Within transition-state theory on HSE06-D3(BJ)//r2SCAN+rVV10, the reaction O-HfCl3* + MeOH → O-HfCl2(OMe)* + HCl (co-reactant's ligand exchange; following O-H* + HfCl4 → O-HfCl3* + HCl; the grafted Hf is bonded to one O and one OH of the surface) on hydroxylated α-cristobalite SiO2(101) with 4.9 single silanols per nm² (surface cell area 1.63 nm²) (remark: r2SCAN+rVV10 missed its lab check on barriers; the products lie above the transition state) is found to have a log10 of the reaction rate per free site in s⁻¹ from the gas at 1 Torr and 200 °C of 1.6, a log10 of the reaction rate per free site in s⁻¹ from the gas at 1 Torr and 300 °C of 1.4, a log10 of the reaction rate per free site in s⁻¹ from the gas at 1 Torr and 400 °C of 1.4, a log10[k(100 °C)/s⁻¹], starting from the adsorbed state of -0.2, a log10[k(200 °C)/s⁻¹], starting from the adsorbed state of 2.5 and a log10[k(300 °C)/s⁻¹], starting from the adsorbed state of 4.3.
Within transition-state theory on RPBE//r2SCAN+rVV10, the reaction Si-H* + Si(nPr)Cl3 → Si-Si(nPr)Cl2* + HCl (ligand exchange on a hydrogen-ended surface) on Si(100)-(2×1), with one H on each dimer atom (1.18 nm² cell) (remark: not checked against measurements; another reaction may be faster) is found to have a log10 of the reaction rate per free site in s⁻¹ from the gas at 1 Torr and 100 °C of -37.0, a log10 of the reaction rate per free site in s⁻¹ from the gas at 1 Torr and 200 °C of -29.1, a log10 of the reaction rate per free site in s⁻¹ from the gas at 1 Torr and 300 °C of -24.0 and a log10 of the reaction rate per free site in s⁻¹ from the gas at 1 Torr and 400 °C of -20.4.